DFT results

r2SCAN+rVV10 run on non-crystalline HfO₂ with 6.7 surface OH groups per square nanometer, reaction O-H* + Hf(MeCp)2Me(OMe) → O-Hf(MeCp)2Me* + MeOH (Hf(MeCp)2Me(OMe) = methoxo(methyl)bis(methylcyclopentadienyl)hafnium) at a full inhibitor layer of ethanol (bound by EtOH + OH* → C2H5O* + H2O; 5.9 per nm²), in-plane cell area 1.19 nm² (remark: not checked against measurements; a surface atom is drawn up, over an unknown barrier; an unconfirmed saddle; one patch of a glass that a learned potential made) finished: E_TS relative to the separated reactants = 2.05 eV, activation barrier from the adsorbed state = 2.89 eV, change in transition-state energy on inhibition, inhibited minus uninhibited, most favourable site on each surface = 2.76 eV